Computed values

* HfCo2Ga5 in No. 139: r²SCAN colour CIELAB (L*) 76, colour CIELAB (a*) -1, colour CIELAB (b*) 2, colour CIELAB (C*) 2
* Ca2Pt4Ga3Al in No. 115: r²SCAN colour CIELAB (L*) 86, colour CIELAB (a*) -3, colour CIELAB (b*) 11, colour CIELAB (C*) 11
* Au2ZnSn in No. 59: r²SCAN colour CIELAB (L*) 85, colour CIELAB (a*) -2, colour CIELAB (b*) -4, colour CIELAB (C*) 5
* La5AlTe4 in I4/m: r2SCAN+rVV10 colour CIELAB (L*) 62, colour CIELAB (a*) 2, colour CIELAB (b*) 15, colour CIELAB (C*) 15
* GaAlBi2 in I-42d: r2SCAN+rVV10 colour CIELAB (L*) 69, colour CIELAB (a*) 5, colour CIELAB (b*) 0.00, colour CIELAB (C*) 5
* Ho2Ni2In in No. 65: r²SCAN colour CIELAB (L*) 78, colour CIELAB (a*) 3, colour CIELAB (b*) 4, colour CIELAB (C*) 5
* MgIr2Zn3 in No. 65: r²SCAN colour CIELAB (L*) 79, colour CIELAB (a*) -4, colour CIELAB (b*) 9, colour CIELAB (C*) 10
* LaAgSi in No. 71: r²SCAN colour CIELAB (L*) 75, colour CIELAB (a*) -6, colour CIELAB (b*) 6, colour CIELAB (C*) 9
* Y2PdTe in No. 166: r2SCAN+rVV10 colour CIELAB (L*) 58, colour CIELAB (a*) 3, colour CIELAB (b*) -12, colour CIELAB (C*) 12
* Pt12CuZn3 in No. 123: r²SCAN colour CIELAB (L*) 85, colour CIELAB (a*) -1, colour CIELAB (b*) 5, colour CIELAB (C*) 5
* BaCaAu2In2 in P-3m1: r²SCAN colour CIELAB (L*) 82, colour CIELAB (a*) -6, colour CIELAB (b*) 7, colour CIELAB (C*) 9
* YMnCo in Imma: r²SCAN colour CIELAB (L*) 79, colour CIELAB (a*) 1, colour CIELAB (b*) 1, colour CIELAB (C*) 2
* ZrPtZn in No. 62: r²SCAN colour CIELAB (L*) 79, colour CIELAB (a*) 2, colour CIELAB (b*) 5, colour CIELAB (C*) 5
* Y6GeTe5 in No. 12: r2SCAN+rVV10 colour CIELAB (L*) 57, colour CIELAB (a*) -5, colour CIELAB (b*) -3, colour CIELAB (C*) 5
* TiV5W6 in No. 71: r²SCAN colour CIELAB (L*) 79, colour CIELAB (a*) 0.00, colour CIELAB (b*) 2, colour CIELAB (C*) 2
* HfNiZn2 in No. 63: r²SCAN colour CIELAB (L*) 75, colour CIELAB (a*) 4, colour CIELAB (b*) 6, colour CIELAB (C*) 7